{"compound": "the aqueous cleavage of the Si-Si bond of Si(GeH3)2(OH)-SiH3 (a cluster model of SiGe) by OH⁻", "system": "3 further explicit waters, etchant at 1 mol/L, associative path", "method": "B3LYP-D4/C-PCM", "remark": "this method missed its lab check", "free energy rise between the two structures that determine the ωB97M-V barrier (25 °C) [kJ mol⁻¹]": 68.6}
{"compound": "the aqueous cleavage of the Si-O bond of Si(OH)2-O in the ring Si(OH)2O(Si(OH)2O)2 (a cluster model of strained SiO2) by water", "system": "3 further explicit waters, in pure water, associative path", "method": "B3LYP-D4/C-PCM", "remark": "this method missed its lab check", "free energy rise between the two structures that determine the ωB97M-V barrier (25 °C) [kJ mol⁻¹]": 93.6}
{"compound": "the aqueous cleavage of the Si-O bond of Si(OH)3-OSiH3 (a cluster model of SiO2) by H3PO4 with H3O⁺", "system": "3 further explicit waters, etchant at 1 mol/L, its parts already together, associative path", "method": "B3LYP-D4/C-PCM", "remark": "this method missed its lab check; a lower path may exist", "free energy rise between the two structures that determine the ωB97M-V barrier (25 °C) [kJ mol⁻¹]": 63.0}
{"compound": "oxidation in water of the germanium–hydrogen bond of GeH(GeH3)2-H, a cluster representing germanium, by H2O2", "system": "concerted oxidation with 3 additional explicit waters, etchant concentration 1 mol L⁻¹", "method": "B3LYP-D4/C-PCM", "remark": "this method missed its lab check; B3LYP-D4 and ωB97M-V disagree, so the saddle may be misplaced; ωB97M-V's barriers for Ge and SiGe are far above those from measured etch rates", "free energy rise between the two structures that determine the ωB97M-V barrier (25 °C) [kJ mol⁻¹]": 115.0}
{"compound": "aqueous cleavage of the Ge-Ge bond of GeH3-GeH3 (a cluster model of germanium) by HF", "system": "3 extra explicit H2O, [etchant] = 1 M, direct route, no adduct", "method": "B3LYP-D4/C-PCM", "remark": "this method missed its lab check; ωB97M-V's barriers for Ge and SiGe are far above those from measured etch rates", "free energy rise between the two structures that determine the ωB97M-V barrier (25 °C) [kJ mol⁻¹]": 162.3}
{"compound": "the aqueous cleavage of the Si-O bond of Si(OH)3-OGa(OH)2(H2O) (a cluster model of a silicate of Ga) by HF2⁻", "system": "3 further explicit waters, etchant at 1 mol/L, associative path", "method": "B3LYP-D4/C-PCM", "remark": "this method missed its lab check; the metal has fewer neighbors than in many solids, so may react far more easily than its film; the metal may hold too few waters; forms with a further bridge, which can be much lower, were left out", "free energy rise between the two structures that determine the ωB97M-V barrier (25 °C) [kJ mol⁻¹]": 62.1}
{"compound": "the aqueous cleavage of the Si-O bond of SiF3-OSi(OH)3 (a cluster model of SiO2) by H2F3⁻", "system": "3 further explicit waters, etchant at 1 mol/L, associative path", "method": "B3LYP-D4/C-PCM", "remark": "this method missed its lab check", "free energy rise between the two structures that determine the ωB97M-V barrier (25 °C) [kJ mol⁻¹]": 24.0}
{"compound": "aqueous cleavage of the Si-O bond of Si(OH)2-O in the ring Si(OH)2O(SiH2O)2 (a cluster model of strained SiO2) by acid hydrolysis with H3O⁺", "system": "with 3 extra explicit water molecules and 1 M etchant, via an associative route", "method": "B3LYP-D4/C-PCM", "remark": "this method missed its lab check; probably too high, as the hydronium must stay beside the bond", "free energy rise between the two structures that determine the ωB97M-V barrier (25 °C) [kJ mol⁻¹]": 96.6}